Within PET-OMat, anharmonic (SCPH), on a structure that the potential relaxed and DFT didn't, Cs2KBi (space group P6_3/mmc) (temperature: 600) is found to have a lowest static mode wavenumber in the superlattice at 600 K from SCPH using a machine-learned force field of 12 cm^-1, a static frequency of the softest cell-doubling mode at 600 K (SCPH, machine-learned potential) of 12 cm^-1, a static frequency of the lowest Γ-point optical phonon at 600 K from SCPH with a machine-learned potential of 22 cm^-1, a SCPH anharmonicity parameter σ at T = 600 K with quantum nuclear motion, using a machine-learning interatomic potential of 0.50, a volume at 600 K from SCPH with a machine-learned potential of 60.13 Å³ per atom and a vibrational free energy at 600 K from SCPH with a machine-learned potential of -342.4 meV/atom.

Within PET-OMAD, anharmonic (SCPH), on a structure that the potential relaxed and DFT didn't, NaAgTe (space group Pnma) (temperature: 600) is found to have a lowest static mode wavenumber in the superlattice at 600 K from SCPH using a machine-learned force field of 22 cm^-1, a static frequency of the softest cell-doubling mode at 600 K (SCPH, machine-learned potential) of 22 cm^-1, a static frequency of the lowest Γ-point optical phonon at 600 K from SCPH with a machine-learned potential of 32 cm^-1, an anharmonicity measure σ^A at 600 K (SCPH, MLIP) of 0.53, a volume at 600 K from SCPH with a machine-learned potential of 25.72 Å³ per atom and a vibrational free energy at 600 K from SCPH with a machine-learned potential of -236.7 meV/atom.

Ba2Sn (space group P-62m) (temperature: 600) was studied in PET-OMat, anharmonic (SCPH), on a structure that the potential relaxed and DFT didn't, where its lowest static mode wavenumber in the superlattice at 600 K from SCPH using a machine-learned force field equals 22 cm^-1, its static frequency of the softest cell-doubling mode at 600 K (SCPH, machine-learned potential) equals 22 cm^-1, its static frequency of the lowest Γ-point optical phonon at 600 K from SCPH with a machine-learned potential equals 41 cm^-1, its SCPH anharmonicity parameter σ at T = 600 K with quantum nuclear motion, using a machine-learning interatomic potential equals 0.39, its volume at 600 K from SCPH with a machine-learned potential equals 46.82 Å³ per atom and its vibrational free energy at 600 K from SCPH with a machine-learned potential equals -295.5 meV/atom.

Na2BaAs2 (space group I4/mmm) (temperature: 600) was studied in PET-OMat, anharmonic (SCPH), on a structure that the potential relaxed and DFT didn't, where its lowest static mode wavenumber in the superlattice at 600 K from SCPH using a machine-learned force field equals 26 cm^-1, its static frequency of the softest cell-doubling mode at 600 K (SCPH, machine-learned potential) equals 41 cm^-1, its static frequency of the lowest Γ-point optical phonon at 600 K from SCPH with a machine-learned potential equals 63 cm^-1, its SCPH anharmonicity parameter σ at T = 600 K with quantum nuclear motion, using a machine-learning interatomic potential equals 0.43, its volume at 600 K from SCPH with a machine-learned potential equals 29.25 Å³ per atom and its vibrational free energy at 600 K from SCPH with a machine-learned potential equals -212.5 meV/atom.

NaCd2SbTe (space group P3m1) (temperature: 600) was studied in PET-MAD, anharmonic (SCPH), on a structure that the potential relaxed and DFT didn't, where its lowest static mode wavenumber in the superlattice at 600 K from SCPH using a machine-learned force field equals 13 cm^-1, its static frequency of the softest cell-doubling mode at 600 K (SCPH, machine-learned potential) equals 21 cm^-1, its static frequency of the lowest Γ-point optical phonon at 600 K from SCPH with a machine-learned potential equals 36 cm^-1, its static frequency of the lowest-lying zone-centre optic mode, provided it is polar, at 600 K by SCPH with a machine-learning interatomic potential equals 36 cm^-1, its anharmonicity measure σ^A at 600 K (SCPH, MLIP) equals 0.46 and its volume at 600 K from SCPH with a machine-learned potential equals 31.57 Å³ per atom.

Tl2Te3 (space group C2/c) (temperature: 600) was studied in PET-OMAD, anharmonic (SCPH), on a structure that the potential relaxed and DFT didn't, where its lowest static mode wavenumber in the superlattice at 600 K from SCPH using a machine-learned force field equals 12 cm^-1, its static frequency of the softest cell-doubling mode at 600 K (SCPH, machine-learned potential) equals 15 cm^-1, its static frequency of the lowest Γ-point optical phonon at 600 K from SCPH with a machine-learned potential equals 20 cm^-1, its static frequency of the lowest-lying zone-centre optic mode, provided it is polar, at 600 K by SCPH with a machine-learning interatomic potential equals 20 cm^-1, its anharmonicity measure σ^A at 600 K (SCPH, MLIP) equals 0.51 and its volume at 600 K from SCPH with a machine-learned potential equals 33.24 Å³ per atom.

Within PET-OMAD, anharmonic (SCPH), on a structure that the potential relaxed and DFT didn't, AgPb3BiTe5 (space group Cm) (temperature: 600) is found to have a lowest static mode wavenumber in the superlattice at 600 K from SCPH using a machine-learned force field of -26 cm^-1, a static frequency of the softest cell-doubling mode at 600 K (SCPH, machine-learned potential) of -26 cm^-1, a static frequency of the lowest Γ-point optical phonon at 600 K from SCPH with a machine-learned potential of -26 cm^-1, a static frequency of the lowest-lying zone-centre optic mode, provided it is polar, at 600 K by SCPH with a machine-learning interatomic potential of -26 cm^-1, an anharmonicity measure σ^A at 600 K (SCPH, MLIP) of 0.56 and a volume at 600 K from SCPH with a machine-learned potential of 32.44 Å³ per atom.

AgBiSn3Te5 (space group R3m) (temperature: 600) was studied in PET-OMAD, anharmonic (SCPH), on a structure that the potential relaxed and DFT didn't, where its lowest static mode wavenumber in the superlattice at 600 K from SCPH using a machine-learned force field equals 13 cm^-1, its static frequency of the softest cell-doubling mode at 600 K (SCPH, machine-learned potential) equals 13 cm^-1, its static frequency of the lowest Γ-point optical phonon at 600 K from SCPH with a machine-learned potential equals 29 cm^-1, its static frequency of the lowest-lying zone-centre optic mode, provided it is polar, at 600 K by SCPH with a machine-learning interatomic potential equals 29 cm^-1, its anharmonicity measure σ^A at 600 K (SCPH, MLIP) equals 0.48 and its volume at 600 K from SCPH with a machine-learned potential equals 30.89 Å³ per atom.